Relaxed structures from a DFT study of cleavage through a sheet of Re on Mo sites in the (100) plane of Mo (Im-3m); 2.52 Re per nm² or 1 per 4 primitive cells of the plane, neutral cell, cut between atomic planes 1.58 Å apart

They can include metastable forms, forms that only their symmetry keeps from distorting, and reference structures, such as a clean host or a free molecule. Many lattices were held, and may come from another functional. Learned potentials proposed many of the starting structures, and made any amorphous part.

A slab (39 Mo and 1 Re atoms), relaxed in r2SCAN with the first 8 atoms held:
40
Lattice="6.3028 0 0 0 6.3028 0 0 0 26.7" pbc="T T F"
Mo 1.576 1.575 12.553
Mo 4.727 1.575 12.553
Mo 1.576 4.727 12.553
Mo 4.727 4.727 12.553
Mo 0 0 14.128
Mo 3.152 0 14.128
Mo 0 3.151 14.128
Mo 3.152 3.151 14.128
Mo 1.404 1.403 6.362
Mo 4.901 1.747 6.362
Mo 4.555 4.555 6.362
Mo 1.748 4.9 6.362
Mo 3.161 0.009 7.791
Mo 3.143 3.142 7.792
Mo 0.01 3.161 7.791
Mo 6.294 6.293 7.791
Mo 1.574 1.573 9.409
Mo 4.731 1.578 9.409
Mo 1.578 4.73 9.409
Mo 4.724 4.723 9.408
Mo 0.001 0 10.959
Mo 3.151 3.15 10.959
Mo 6.302 3.152 10.958
Mo 3.153 6.301 10.958
Mo 1.576 1.575 15.72
Mo 4.727 1.573 15.724
Mo 1.574 4.726 15.724
Mo 4.726 4.725 15.73
Mo 3.16 0.001 17.276
Mo 0.002 3.159 17.276
Mo 3.153 3.152 17.271
Mo 6.301 6.3 17.263
Mo 1.559 1.558 18.874
Mo 4.758 1.585 18.889
Mo 4.713 4.712 18.923
Mo 1.586 4.757 18.889
Re 3.004 3.003 20.239
Mo 3.299 0.244 20.337
Mo 0.244 3.298 20.337
Mo 6.14 6.139 20.309

A periodic cell of the crystal with a sheet of the guest (Mo39Re), relaxed in r2SCAN with its height free:
{"group": "P4/mmm", "cell": {"a": 6.303, "c": 15.75}, "sites": [["Mo", "1b", 0, 0, 0.5], ["Mo", "2e", 0, 0.5, 0.5], ["Mo", "2g", 0, 0, 0.0998], ["Mo", "2g", 0, 0, 0.2994], ["Mo", "2h", 0.5, 0.5, 0.1003], ["Mo", "2h", 0.5, 0.5, 0.3006], ["Mo", "4i", 0, 0.5, 0.1], ["Mo", "4i", 0, 0.5, 0.3001], ["Mo", "4j", 0.2501, 0.2501, 0], ["Mo", "8r", 0.25, 0.25, 0.2002], ["Mo", "8r", 0.2501, 0.2501, 0.4002], ["Re", "1d", 0.5, 0.5, 0.5]]}
